Simulation summary

Calculations on Al3B2Sb5 [I-4m2] (-4.5% biaxial strain in the (001) plane) with LAK yield a calculated minimum direct energy gap of 0.641 eV. Calculations on GeSe2 [P41212] ([100], [001] shear strain component = +3%) with r2SCAN yield an average nearest-neighbour interatomic distance of 2.353 Å, a min. Se–1NN distance of 2.347 Å and a longest Se bond length in the first coordination shell of 2.406 Å. Calculations on Ru3Co [Imm2] with r2SCAN yield a theoretical density of 11.70 g/cm^3, an average nearest-neighbour interatomic distance of 2.578 Å, an a-axis length of 2.686 Å, a lattice parameter b of 8.365 Å, a lattice parameter c of 4.576 Å and an average nearest-neighbor distance at the 12-coordinate Co site of 2.626 Å. Calculations on Pb2SnHf3O9 [Cmmm] (on the lattice of Pb2SnTi3O9) with GW (G0W0@r2SCAN) yield a calculated bandgap of 2.76 eV. With r2SCAN, we obtain for LaSb [P4/mmm] (remark: doubtful) a density of electronic states g(E) within roughly 0.2 eV on either side of the Fermi level of 0.408 states/eV per atom and a mean carrier speed at the Fermi energy of 3.580 10⁵ m/s. Calculations on Hf3Co [Cmcm] with r2SCAN yield an a-axis length of 3.221 Å, a lattice parameter b of 10.81 Å, a lattice parameter c of 8.780 Å, a theoretical density of 12.91 g/cm^3 and an average nearest-neighbour interatomic distance of 2.557 Å. Calculations on MgHg2S3 [Cc] (-1.2% strain applied along the [010] axis) with CAM-B3LYP yield a calculated minimum direct energy gap of 4.206 eV. Calculations on CrNi2AuN [P4/mmm] with PBEsol+DMFT (remark: not the ground state) yield a maximum long-time d-shell magnetic moment in the paramagnetic phase of 2.787 Bohr magnetons and a largest instantaneous d-shell magnetic moment of 3.161 Bohr magnetons.